With DFT-PBEsol, we obtain for the band of the antisymmetric deformation of CH3 bonded to N (12 modes per cell) at the reacting site after the step N-H* + Hf(NMe2)4 → N-Hf(NMe2)3* + HNMe2 on β-Si3N4(10-10) with 4.5 NH2/nm² and 4.5 NH/nm² (1.3 nm² cell) (remark: not checked against measurements; the product may have lower forms) an integrated IR absorption intensity per cell, polarised along the surface normal of 17 km/mol.

Calculations on the post-reaction complex of the ligand exchange InF3 + SiH(CH3)3 → InHF2 + SiF(CH3)3 in the gas phase (singlet) with ωB97X-D3(BJ) yield an entropy with respect to the infinitely separated reactants (298 K, 1 bar) of -144.2 J/(mol K) and a Hirshfeld partial charge summed over the first reactant's atoms of -0.22 e.

Calculations on a Si atom (bonded to 3 C and Cl) of intact adsorbed SiMe3Cl on fluorinated ZnO(10-10) surface of wurtzite, 11.9 F per nm² (coverage 0.75 per nm²) with r²SCAN ΔSCF on r²SCAN+rVV10 geometries (remark: not checked against measurements; the surface is metastable, as it has a lower form; at best metastable, as a reacted form is lower; a bond of the surface opens) yield a Si 2p3/2 core-level shift with respect to Si bound to 3 C and Cl in gaseous trimethylchlorosilane of 0.91 eV, an initial-state contribution to the Si 2p3/2 core-level binding-energy shift relative to Si bonded to 3 C and Cl in gaseous SiMe3Cl of 1.78 eV and a final-state contribution to the Si 2p3/2 core-level shift vs. Si bonded to 3 C and Cl in gas-phase SiMe3Cl of -0.87 eV.

With HSE06 on r²SCAN geometries, we obtain for a Zn atom (neighbours O at 1.83, 1.84 and 1.93 Å; nearest metal Zn at 3.13 Å; 2.41 Å from the defect) at an O vacancy (charge +2; the missing O was bonded to 1 In and 3 Zn; nearest metals Zn at 1.9 Å, Zn at 2.3 Å, Zn at 2.4 Å, In at 2.5 Å and In at 3.3 Å) in amorphous In-Zn oxide (In:Zn = 2:1) (remark: such values missed their lab check; a learned potential made the glass) a zinc-67 quadrupolar coupling C_Q of 60.6 MHz and an electric-field-gradient (EFG) asymmetry η of 0.43.

Calculations on the Nb_Hf–Ca_Hf pair in monoclinic HfO2 in P2_1/c, monoclinic (charge -2, spin 1/2, about C1 symmetry, nucleus: Hf with 7 O at 2.06 to 2.26 Å, 3.44 Å from the atom with the most spin) with DFT-HSE06 yield a spin-up minus spin-down electron count in the atom's Voronoi cell of 0.004 electrons and an integrated d spin density inside the atomic PAW sphere of 0.003 electrons.

With DD-r²SCAN, we obtain for the Mg_Si–Ga_Si pair in quartz (SiO2) in P3_221, trigonal (in its lowest form at each charge) (remark: depends on the cell's size; not checked against measurements) a trace of the relaxation volume tensor for q = -1, EF at the VBM of 30.6 Å3, a trace of the relaxation volume tensor for q = -1, EF at the CBM of 9.9 Å3, a strain derivative of the defect formation energy, dE_f/dε, for biaxial tension in the (001) plane, q = -1, EF at the VBM of -192 meV/%, a strain derivative of the defect formation energy for uniaxial stress along [100] (tensile strain positive), charge state -1, EF at the VBM, minimum over defect orientations of -113 meV/% and a max ∂E_form/∂ε for [100] uniaxial stress, tension positive, maximum taken over orientations, charge state q = -1, εF = VBM of -24 meV/%.

With r²SCAN+rVV10, we obtain for OH adsorbed on hydroxylated monoclinic ZrO2(-111), with 2.3 terminal OH, 2.3 bridging OH and 2.3 H2O per nm² (coverage 0.75 per nm², intact) a shortest bond from adsorbate O to surface Zr of 2.08 Å, a shortest O-H···O hydrogen bond length, from surface H to acceptor O of 1.67 Å and a largest change in O–H bond distance upon adsorption of -0.010 Å.

With DFT-r2SCAN, we obtain for an O atom (bonded to 3 Ga; 2.55 Å from the defect) at interstitial H (charge -1; as H on metal; nearest metals Ga at 1.6 Å, Ga at 1.6 Å, Ga at 2.9 Å, Ga at 3.0 Å and Ga at 3.3 Å) in amorphous Ga-Zn oxide (Ga:Zn = 5:1) (remark: not checked against measurements; a learned potential made the glass; usually not the lowest form at this charge; without the cell's charged background, about 0.2 eV higher per unit of positive charge; with the core hole its sign may differ) an initial-state ΔBE(O 1s) vs. the O mean in the defect-free film of 0.25 eV and an O 1s BE shift (initial state only, same atom, defective minus pristine) of 0.00 eV.

Calculations on Au_4/1T-SnS2 (monolayer) (lowest form found, unreacted with the surface) with DFT-PBEsol (remark: the same calculation in r2SCAN+rVV10 missed its lab check) yield a ΔE per atom relative to bulk metal of 1.30 eV, an energy released per atom on forming the adsorbed cluster from free gas-phase atoms (positive if exothermic) of 2.43 eV and a reaction energy for dissociation into adsorbed fragments of 2 and 2 atoms of 1.20 eV.

With r²SCAN molecular dynamics, we obtain for the recoil ejection of C from the surface of diamond(111), with one H on each top C atom (kick along the outward normal to the C atom, which has 4 C-C bonds to the surface and lies 1.59 Å below the highest atom, 0.88 nm² cell at 0 K) (remark: this method missed its lab check on differences between elements' cohesive energies; from the kinematics of one elastic head-on hit from behind, so not a sputtering threshold) a minimum He ion energy needed to transfer the threshold recoil energy of 33.3 eV, a minimum Ne ion energy needed to transfer the threshold recoil energy of 26.7 eV, a minimum Ar ion energy needed to transfer the threshold recoil energy of 35.2 eV, a minimum Kr ion energy needed to transfer the threshold recoil energy of 57.0 eV, a minimum Xe ion energy needed to transfer the threshold recoil energy of 81.4 eV and an electron energy at which the maximum energy transfer T_max equals the threshold recoil energy of 122 keV.

With r²SCAN+rVV10, we obtain for the band of the Ga-O stretch of O bonded to Ga and Si (mixed with the Si-O stretch of O bonded to Ga and Si; one mode per cell) at the reacting site after the step O-H* + SiH3(NiPr2) → O-SiH3* + HNiPr2 on amorphous InGaZnO4 slab bearing 6.9 OH per square nanometer of surface (1.2 nm² cell) (remark: one small patch, and a learned potential made the glass; the product may have lower forms) an average length of the stretching bonds of 1.794 Å, a Cartesian IFC between the bonded atoms in the bond direction of 17.7 eV/Å² and a band composition (share of the assigned motion) of 67 %.

With DFT-r2SCAN, we obtain for Ar at the bcc Mo Σ13 (510)[001] symmetric tilt boundary (one solute atom per 0.76 nm²) (remark: not checked against measurements) a segregation energy to the free surface, referenced to a substitutional solute in bulk Mo, most favourable site on either fracture surface (negative favours segregation) of -8.60 eV.

With r²SCAN+rVV10, we obtain for the reaction Ta(NtBu)(NEt2)3 → Ta(NtBu)(NEt2)2* + NEt2* (dissociative adsorption) on bare α-Al2O3(0001) (1.37 nm² cell) a Δμz (outward), adsorbed-product state minus pre-step surface of 0.29 e Å.

Calculations on the removal of one surface atom as TiF4(g) on originally adsorbate-free (001) facet of anatase TiO2 after an uptake of 3.1 HF per nm² (1.28 nm² cell) with r²SCAN+rVV10 (remark: not checked against measurements; a rebuilt layer, which a real surface needn't reach; an upper bound; the starting surface has a lower form) yield a removal energy at the easiest site found, with any ligands taken from the surface of 6.36 eV.

With rev-vdW-DF2, we obtain for the band of the N-C stretch of CH3 bonded to N (mixed with the C-C stretch of CH3 bonded to C; the lower in wavenumber of 2 such; one mode per cell) at the reacting site after the step O-H* + Hf(NEtMe)4 → O-Hf(NEtMe)3* + HNEtMe on Ge(100)-(2×1), with one OH and one H on each dimer, and every OH on the same side of the row (1.3 nm² cell) (remark: the product may have lower forms) a wave number (harmonic) of 1007 cm⁻¹.

Calculations on the ligand transfer F* + TiCl4 → Cl* + TiFCl3, which hands Cl to a top Al atom (originally bonded to 5 F) on α-AlF3(11-20) surface (1.39 nm² cell) with r²SCAN+rVV10 (remark: not checked against measurements) yield an energy of the lowest-energy bound state located relative to the separated reactants of -1.84 eV and a ΔE (most strongly bound state found → separated products) of 1.90 eV.

With PBE0-D3(BJ)/SMD//B3LYP-D4, we obtain for the rupture of the Sn–N bond of SnF3-NHSn(OH)3 (a molecular model of the oxidised surface of tin nitride) by the HF2⁻ anion in water (3 further explicit waters, etchant at 1 mol/L, a path on which the metal first binds the new group) (remark: this method missed its lab check; the change with temperature is unreliable; the metal has fewer neighbors than in many solids, so may react far more easily than its film; the metal may hold too few waters; ωB97M-V's barriers on metals are below measured ones; forms with a further bridge, which can be much lower, were left out) a log10(k_Eyring/s⁻¹) per bond at 80 °C with 1 mol/L etchant of -4.6.

Calculations on a Si dangling bond (backed by two Si and one O) with added Cl near the interface of SiO2 on Si0.75Ge0.25(001) strained to Si (0.8 Å into the Si0.75Ge0.25 from interface 2) with DFT-r2SCAN (remark: one site in one model; shallow levels aren't counted; a lower structure may be missing) yield a lowest-energy charge state over the entire Si0.75Ge0.25 bandgap of 0.00 e.

With optB88-vdW//rev-vdW-DF2, we obtain for the reaction SiH3N(CH3)2* → SiH2N(CH3)2* + H* on Co/Si-terminated CoSi(100) precovered with 3.2 Me-amd per nm² (1.56 nm² cell, Me-amd: N,N'-dimethylacetamidinate) (remark: the same calculation in rev-vdW-DF2 missed its lab check on clean surfaces' barriers; the layer has a lower arrangement that the search missed; any barrier to entering the layer is left out) a saddle-point energy with respect to the gaseous reactant of -0.31 eV.

With PBEsol + Kubo-Greenwood, we obtain for site-exchange disorder in PtAl2 in Fm-3m, cubic (long-range order parameter 0.74, where 1 is ordered and 0 random, atoms at rest, averaged over directions) (remark: not checked against measurements; spin-orbit coupling, which is left out, would probably raise it) a ρ0 of 42.4 μΩ-cm.

Calculations on an O atom (of a hydroxyl; neighbours Ga at 1.88 Å (which has 5 O), Zn at 2.12 Å (4 O); H at 0.970 Å; 0.97 Å from the defect) at interstitial H (charge +1; as a hydroxyl; nearest metals Ga at 2.4 Å, Zn at 2.7 Å, Ga at 2.8 Å, Zn at 2.8 Å and Ga at 3.4 Å) in amorphous ternary oxide containing gallium and zinc in a mole ratio of 1 to 1 with LAK on r²SCAN geometries (remark: such values missed their lab check; a learned potential made the glass; the sign means little, as η is near 1) yield a ¹⁷O QCC (C_Q) of -7.01 MHz and an electric-field-gradient (EFG) asymmetry η of 0.99.

Calculations on Se-site Si in free-standing 1T-SnSe2 single layer with DFT-HSE06 (remark: the same atoms are lower as another defect; such values missed their lab check) yield a (2-/0) CTL above the VBM of 2.04 eV, a (2-/0) CTL below the CBM of -0.52 eV and a charge-state transition energy E(0/-2) on the absolute vacuum scale of -4.53 eV.

With PBE0-D3(BJ) on r²SCAN+rVV10 geometries, we obtain for the reaction As-As + HF → As-F + H-As of one molecule with one As-As bond in As2Se3 (amorphous) (at one 2.57 Å bond picked for a low product, with the attacked As bonded to 2 Se and 1 As, and the leaving As to 2 Se and 1 As at angles of 97° and 98° to the bond) (remark: not checked against measurements; a learned potential made the glass) an energy of the pre-reaction complex relative to the gas-phase molecule and the bare glass of -0.28 eV.

With ωB97M-V/C-PCM//B3LYP-D4, we obtain for the aqueous cleavage of the Si-Ge bond of Si(GeH3)(SiH3)(OH)-GeH3 (a cluster model of SiGe) by HF2⁻ (3 further explicit waters, etchant at 1 mol/L, associative path) (remark: this method missed its lab check; no saddle was found, so a constrained structure stands in for it) a free energy of the second transition state (Si–Ge bond breaking) relative to the isolated reactants at 25 °C of 53.0 kJ mol⁻¹.

Calculations on As substituting for Si at the tetragonal MoSi2(110)/N-terminated TiN(111) coincidence interface (substituting for Si 1.8 Å from the interface plane, one solute atom per 0.71 nm², matched at 4:9 surface cells, rotated by 0.1°, TiN strained by 0.9% and 0.6%) with DFT-r2SCAN (remark: not checked against measurements; an idealized interface, with no sites tried inside the TiN) yield a segregation energy relative to a substitutional site in bulk MoSi2 (negative = favorable segregation) of -0.48 eV.

Calculations on adsorbed H2 on RhAl(110) (mixed Al/Rh termination, I precoverage 4.9 nm⁻²) (1.01 nm² cell) with RPBE//rev-vdW-DF2 (remark: the same calculation in rev-vdW-DF2 missed its lab check on clean surfaces; it may split as it lands) yield a coverage-induced change in adsorption energy from the clean surface (positive if weaker) of 0.38 eV.

With HSE06 ΔSCF, we obtain for a Si atom (bonded to 2 O at 1.62 Å and 2 Si at 2.32 to 2.35 Å; bonded to the added O; 1.0 Å into the Si from the interface) at interstitial O (charge 0; 0.3 Å into the Si from the interface) in a stack of SiO2 film on the Si(110) substrate (remark: atoms' shifts narrowly missed their lab check; one small model of the interface; the frozen core made Si's shifts 12% too large in test molecules) a Si 2p XPS chemical shift from the mean binding energy inside the defect-free silicon of 1.36 eV.

Calculations on the Σ5 (210)[001] symmetric tilt GB in CsCl-type RuAl with Ru on Al sites (2.51 solute atoms per nm²) with LDA + Landauer transport (remark: the same calculation in r2SCAN missed its lab check on pure metals' clean boundaries; the functionals differ on the solute's moment; may not be converged; its magnetic state is unsure) yield a segregation-induced change in GB specific resistance of 0.14 fΩ m², an AR of 1.83 fΩ m², a mean electron reflectivity of 71.0 % and an area-normalized Landauer conductance of 0.3888 ×10¹⁵ S/m².

With binary-encounter-Bethe (BEB) theory on G0W0 levels//ωB97X-D3(BJ), we obtain for gaseous SnHEt3 (name: triethylhydridotin) (remark: not checked against measurements) a total ionisation cross section σ_ion for 70 eV electrons of 23.3 Å², a total ionisation cross section σ_ion for 100 eV electrons of 22.2 Å², a total ionisation cross section σ_ion for 200 eV electrons of 17.1 Å², a total ionisation cross section σ_ion for 500 eV electrons of 9.77 Å² and a total ionisation cross section σ_ion for 1000 eV electrons of 5.85 Å².

Calculations on an O atom (bonded to 2 In and 1 Zn; 3.91 Å from the defect) at an O vacancy holding one H (charge -1; as H on metal; the missing O was bonded to 2 In and 2 Zn; nearest metals In at 1.7 Å, In at 2.0 Å, Zn at 2.3 Å, Zn at 2.9 Å and Ga at 3.6 Å) in a-InGaZnO (In:Ga:Zn = 5:1:3) with DFT-r2SCAN (remark: not checked against measurements; a learned potential made the glass; it may ionize in a larger cell; metals trap two of the electrons, and in HSE06 such forms are almost never as stable as charge +1; without the cell's charged background, about 0.2 eV higher per unit of positive charge; with the core hole its sign may differ) yield an initial-state ΔBE(O 1s) vs. the O mean in the defect-free film of -0.25 eV and an O 1s BE shift (initial state only, same atom, defective minus pristine) of -0.14 eV.

With HSE06 on r²SCAN+rVV10 geometries, we obtain for antipolar orthorhombic (Pbca) Hf0.5Zr0.5O2 (clamped to the polar phase's (011) plane at -3% biaxial strain, in its own lowest orientation, one quasi-random Hf16Zr16O64 cell) (remark: not checked against measurements) a theoretical energy gap of 5.69 eV.

Calculations on an In atom (bonded to 6 O; 3.55 Å from the defect) at an O vacancy holding one H (charge +1; as H on metal; the missing O was bonded to 3 In; nearest metals In at 2.0 Å, In at 2.0 Å, In at 2.2 Å, Zn at 3.3 Å and In at 3.6 Å) in amorphous ternary oxide containing indium and zinc in a mole ratio of 5 to 1 with HSE06 on r²SCAN geometries (remark: such values missed their lab check, which had only other elements; a learned potential made the glass) yield a ¹¹⁵In nuclear quadrupole coupling constant (C_Q) of -296 MHz.